DFT results

## Te$_2$O$_5$ (001)/BaO$_2$ (110) stack
r²SCAN+rVV10 results
work of separation: 0.395 J/m2
shortest nearest-neighbour distance across the interface: 2.78 angstrom
potential step due to the interface dipole: 1.54 eV

## HfBa$_2$O$_4$ (#139)
DFT-r2SCAN results
ΔE$_f$: -3.42 eV per atom

## GdSi on ZnSe(110)
r²SCAN with HSE06 band edges results
remark: this method failed a lab check: a barrier's change between two contacts on one III–V crystal; this method failed a lab check: a barrier's change between two nitrides or other such compounds on Si or Ge; 4f levels left out
electron Schottky barrier: 0.663 eV
hole Schottky barrier: 1.63 eV

## BaNbO$_3$ (100)/TaN (11-20) [P-62m] stack
r²SCAN+rVV10 results
shortest nearest-neighbour distance across the interface: 2.02 angstrom

## amorphous La0.7Si0.3O1.65 on GaN
r²SCAN with hybrid band edges results
remark: a learned potential made the glass
valence band offset (barrier for holes from GaN into La$_{0.7}$Si$_{0.3}$O$_{1.65}$): 0.392 eV

## Al (111) contact on SnWO$_4$ (010)
r²SCAN+rVV10 with HSE06 band edges results
remark: this method failed a lab check: a barrier's change between two metals on one substrate
electron Schottky barrier: 0.229 eV
hole Schottky barrier: 1.55 eV

## CaSe (100)/AlInAs$_2$ (001) [zincblende (100)] heterojunction
r²SCAN+rVV10 with HSE06 band edges results
E$_v$(CaSe) - E$_v$(AlInAs$_2$): -1.22 eV
E$_c$(CaSe) - E$_c$(AlInAs$_2$): 0.232 eV

## CdS (10-10) covered by PtSi
r²SCAN with HSE06 band edges results
remark: this method failed a lab check: a barrier's change between two contacts on one III–V crystal; this method failed a lab check: a barrier's change between two nitrides or other such compounds on Si or Ge
electron Schottky barrier: 0.331 eV
hole Schottky barrier: 1.83 eV

## Cs$_2$S (100)/ZnSiAs$_2$ (100) stack
r²SCAN+rVV10 results
work of separation: 0.271 J/m2
shortest nearest-neighbour distance across the interface: 3.70 angstrom
potential step due to the interface dipole: -1.68 eV

## monolayer PbI2 on PtTe
r²SCAN+rVV10 results
rigid work of separation: 0.215 J/m2
sheet-to-surface distance: 3.64 angstrom
work function Φ of the contact: 4.79 eV
sheet-induced vacuum level shift: -0.0765 eV

## CoYC (#131)
DFT-r2SCAN results
atomic volume: 15.3 A^3/atom

## InAs (110) covered by Mg
DFT-r2SCAN results
interfacial energy: -0.476 J/m2